Simulation summary

Calculations on Hf3IrAg2Al3 (space group P-62m) (at 12 GPa) with PBEsol yield a volume of 16.3 Å³ per atom.